Computed values

| formula | case | functional | remark | result |
|---|---|---|---|---|
| amorphous indium gallium zinc oxide with an atomic ratio of In:Ga:Zn = 10:1:1 | In atom (bonded to 6 O; 3.35 Å from the defect) at interstitial H (charge +1; as a hydroxyl; nearest metals In at 2.6 Å, In at 2.6 Å, Ga at 2.7 Å, In at 3.1 Å and Zn at 3.2 Å) | LAK on r2SCAN geometries | such values missed their lab check, which had only other elements; a learned potential made the glass | quadrupole coupling C_Q of ¹¹⁵In 160 MHz |
| InGaZnO4 (amorphous, low density, 5.24 g/cm³) | In atom (bonded to 4 O and 1 H; to 5 O without the defect; 1.83 Å from the defect) at an O vacancy holding one H (charge +1; as H on metal; the missing O was bonded to 2 In and 2 Zn; nearest metals Zn at 1.7 Å, In at 2.3 Å, Zn at 2.4 Å, In at 2.8 Å and Zn at 4.3 Å) | DFT-r2SCAN | such values missed their lab check, which had only other elements; a learned potential made the glass; includes a lasting rearrangement of the glass | quadrupole coupling C_Q of ¹¹⁵In -166 MHz; field-gradient asymmetry η 0.85 |
| amorphous indium gallium zinc oxide with an atomic ratio of In:Ga:Zn = 4:1:1 | In atom (bonded to 5 O; 3.89 Å from the defect) at an O vacancy (charge 0; the missing O was bonded to 3 In; nearest metals In at 1.5 Å, In at 1.9 Å, In at 2.9 Å, In at 3.5 Å and In at 3.7 Å) | LAK on r2SCAN geometries | such values missed their lab check, which had only other elements; a learned potential made the glass; the structure isn't a minimum in HSE06 | quadrupole coupling C_Q of ¹¹⁵In -252 MHz |
| indium zinc oxide (amorphous, 5 In per 1 Zn) | In atom (bonded to 5 O at 2.07 to 2.26 Å), defect-free, melt-quenched sample 2 | LAK on r2SCAN geometries | such values missed their lab check, which had only other elements; a learned potential made the glass | quadrupole coupling C_Q of ¹¹⁵In -188 MHz |
| indium gallium oxide (amorphous, 3 In per 1 Ga) | In atom (bonded to 5 O; to 6 O without the defect; 2.51 Å from the defect) at an O vacancy (charge +2; the missing O was bonded to 2 In and 2 Ga; nearest metals In at 2.2 Å, Ga at 2.4 Å, In at 2.5 Å, Ga at 2.6 Å and Ga at 3.4 Å) | HSE06 on r2SCAN geometries | such values missed their lab check, which had only other elements; a learned potential made the glass; includes a lasting rearrangement of the glass | quadrupole coupling C_Q of ¹¹⁵In 317 MHz |
| am-In2O3 | In atom (bonded to 5 O; to 4 O without the defect; 3.60 Å from the defect) at an O vacancy (charge +2; the missing O was bonded to 4 In; nearest metals In at 2.2 Å, In at 2.3 Å, In at 2.3 Å, In at 2.7 Å and In at 3.6 Å) | LAK on r2SCAN geometries | such values missed their lab check, which had only other elements; a learned potential made the glass; includes a lasting rearrangement of the glass | quadrupole coupling C_Q of ¹¹⁵In -202 MHz |
| amorphous indium gallium zinc oxide with an atomic ratio of In:Ga:Zn = 2:1:1 | In atom (bonded to 6 O at 2.14 to 2.28 Å), defect-free, melt-quenched sample 3 | r2SCAN with semicore states | such values missed their lab check, which had only other elements; a learned potential made the glass | quadrupole coupling C_Q of ¹¹⁵In 192 MHz |
| indium zinc oxide (amorphous, 1 In per 1 Zn) | In atom (bonded to 6 O; 3.93 Å from the defect) at interstitial H (charge +1; as a hydroxyl; nearest metals Zn at 2.4 Å, Zn at 2.6 Å, In at 2.6 Å, In at 2.8 Å and In at 3.0 Å) | DFT-r2SCAN | such values missed their lab check, which had only other elements; a learned potential made the glass | quadrupole coupling C_Q of ¹¹⁵In -245 MHz; field-gradient asymmetry η 0.73 |
| indium gallium oxide (amorphous, 1 In per 1 Ga) | In atom (bonded to 5 O; 3.68 Å from the defect) at an O vacancy holding one H (charge -1; as H on metal; the missing O was bonded to 1 In and 2 Ga; nearest metals Ga at 1.9 Å, Ga at 2.1 Å, In at 2.2 Å, In at 3.5 Å and Ga at 3.7 Å) | HSE06 on r2SCAN geometries | such values missed their lab check, which had only other elements; a learned potential made the glass; metals trap two of the electrons, and in HSE06 such forms are almost never as stable as charge +1 | quadrupole coupling C_Q of ¹¹⁵In 308 MHz |
| amorphous indium gallium zinc oxide with an atomic ratio of In:Ga:Zn = 5:1:3 | In atom (bonded to 5 O at 2.06 to 2.35 Å), defect-free, melt-quenched sample 4 | HSE06 on r2SCAN geometries | such values missed their lab check, which had only other elements; a learned potential made the glass | quadrupole coupling C_Q of ¹¹⁵In 168 MHz |
| amorphous indium gallium zinc oxide with an atomic ratio of In:Ga:Zn = 4:2:3 | In atom (bonded to 6 O; 3.41 Å from the defect) at an O vacancy holding one H (charge +1; as H on metal; the missing O was bonded to 2 In and 1 Ga; nearest metals Ga at 1.6 Å, In at 2.1 Å, In at 2.9 Å, In at 3.1 Å and Ga at 3.2 Å) | DFT-r2SCAN | such values missed their lab check, which had only other elements; a learned potential made the glass | quadrupole coupling C_Q of ¹¹⁵In 111 MHz; field-gradient asymmetry η 0.06 |